[PET-OMat-S (machine-learned potential)] Cs2AuGaH6 (Cm) (remark: doubtful: it relaxed to a cell whose proportions differ from the given one's by over 8%): heat of formation = -0.23 eV/atom
[MS2] MoTa3Nb2C3 (P3m1) (remark: doubtful: it includes the strain energy of another functional's geometry): heat of formation = -0.49 eV/atom
[rMS-RPBEl] Be2Hg5Te7 (R3m) (remark: doubtful: it includes the strain energy of another functional's geometry): heat of formation = -0.20 eV/atom
[DFT (PBEsol)] HfAuIn (F-43m): heat of formation = -0.46 eV/atom
[MACE-MPA-0 (machine-learned potential)] Ta2CrRu (Fm-3m): heat of formation = -0.27 eV/atom
[r2SCAN+D4+SOC] AgCuIn2Se2Te2 (C2): heat of formation = -0.42 eV/atom
[r2SCAN+SOC] Ge3Si11 (R3m) (remark: doubtful: it includes the strain energy of another functional's geometry): heat of formation = 0.01 eV/atom
[DFT-LDA] TiRh4Al3 (P4/mmm): heat of formation = -1.06 eV/atom
[DFT-LDA] CuGaTeS (Cc): heat of formation = -0.46 eV/atom
[MACE-MPA-0 (machine-learned potential)] YRhAl5 (P4/mmm): heat of formation = -0.62 eV/atom
[SevenNet-l3i5 (machine-learned potential)] FeNi3 (I4/mmm): heat of formation = -0.08 eV/atom
[DFT-LDA] CsYIn2Br6 (R3) (remark: doubtful: it relaxed to a cell whose proportions differ from the given one's by over 8%): heat of formation = -1.67 eV/atom
[RPA@r2SCAN] Pd2PtCu (P4/mmm): heat of formation = -0.07 eV/atom
[r2SCAN+rVV10] TiIrCu4 (F-43m): heat of formation = -0.19 eV/atom
[MACE-MPA-0 (machine-learned potential)] Hg5AuCu2 (I4/mmm): heat of formation = 0.23 eV/atom
[PET-OMat-S (machine-learned potential)] YMn2Pb2 (I4/mmm) (remark: not the ground state): heat of formation = 0.12 eV/atom
[optPBE-vdW] CaGaSi (Pmmm): heat of formation = -0.46 eV/atom
[SOGGA11] Pd6In3Tl2Ga (Cmmm): heat of formation = -0.38 eV/atom
[DFT-LDA] Ba2SrCu6Al3 (C2/m) (remark: doubtful: it includes the strain energy of another functional's geometry): heat of formation = -0.19 eV/atom
[mBEEF] Zn2Ni3As (R-3m) (remark: doubtful: it includes the strain energy of another functional's geometry): heat of formation = -0.20 eV/atom
[PET-OMAD-S+D3(BJ) (machine-learned potential)] Mg4Hg2Te3S3 (P1): heat of formation = -0.75 eV/atom
[SevenNet-l3i5 (machine-learned potential)] FeB-type hafnium monosilicide: heat of formation = -0.83 eV/atom; vs experiment: formation enthalpy = -142.26 kJ/mol
[rSCAN] In5AlSb5As (P3m1) (remark: doubtful: it includes the strain energy of another functional's geometry): heat of formation = -0.26 eV/atom
[SCAN] GaAlB2As4 (Cm) (remark: doubtful: it includes the strain energy of another functional's geometry): heat of formation = -0.14 eV/atom